## zincblende boron arsenide
DFT (PBEsol) results
hole effective mass m$_{h}$* harmonically averaged over directions: 0.231 m₀

## ordered Sn$_{0.5}$Si$_{0.5}$C (R3m)
PBEsol+D3 results
hole effective mass m$_{h}$* harmonically averaged over directions: 0.408 m₀
arithmetic mean of the Voigt and Reuss shear moduli: 119.6 GPa
VRH Young's modulus: 289.7 GPa
elastic stiffness coefficient c$_{11}$: 345.2 GPa
elastic stiffness coefficient c$_{12}$: 85.59 GPa

## HfZrO4 (P21), -1.6% biaxial strain in the (100) plane
DFT (PBE) results
remark: doubtful
hole effective mass m$_{h}$* harmonically averaged over directions: 2.422 m₀

## Ti$_{2}$ZrO$_{6}$ (C2), under biaxial strain of +1.5% in the (100) plane, other dimensions fixed
DFT-LDA results
remark: doubtful
hole effective mass m$_{h}$* harmonically averaged over directions: 1.713 m₀

## ruthenium tetroxide (C2/c), biaxial ε$_{∥}$ = +0.75%, (100) plane
r2SCAN meta-GGA results
remark: doubtful
hole effective mass m$_{h}$* harmonically averaged over directions: 4.338 m₀

## TiBa$_{2}$Si$_{2}$O$_{8}$ (P4bm), biaxial ε$_{∥}$ = +4.5%, (001) plane
DFT (PBE) results
hole effective mass m$_{h}$* harmonically averaged over directions: 2.705 m₀
strain energy E$_{s}$: 39.04 meV atom⁻¹
average in-plane stress (tensile positive): 8.995 GPa

## TiSiC2 (P63mc), -3% biaxial strain in the (0001) plane
r2SCAN meta-GGA results
hole effective mass m$_{h}$* harmonically averaged over directions: 0.403 m₀

## Ta$_{2}$AlLaO$_{8}$ (C2), biaxial ε$_{∥}$ = -1%, (100) plane
r2SCAN meta-GGA results
remark: doubtful
hole effective mass m$_{h}$* harmonically averaged over directions: 1.656 m₀

## SnGeO4 (Pmn21)
GLLB-SC results
hole effective mass m$_{h}$* harmonically averaged over directions: 1.711 m₀

## ZnAlInO$_{4}$ (R3m), biaxial ε$_{∥}$ = +1%, (0001) plane
DFT-LDA results
remark: doubtful
hole effective mass m$_{h}$* harmonically averaged over directions: 1.931 m₀

## Ga3AlO6 (Cm)
revPBE results
hole effective mass m$_{h}$* harmonically averaged over directions: 3.265 m₀

## AlZnScO$_{4}$ (R3m)
AM05 results
hole effective mass m$_{h}$* harmonically averaged over directions: 1.086 m₀